First-principles data

When neutral antisite Cu on the Pt sublattice (Cu_{Pt}) in tetragonal HfPtPdCu in No. 119 (32-atom supercell) is calculated with r²SCAN, the density of states within about 0.4 eV of the Fermi level is 0.344 states/eV per atom. When the (010) surface plane of orthorhombic Li2TlCl3 in No. 71 (slab thickness = 12.8 Å) is calculated with mBEEF, the ionization energy is 6.9 eV.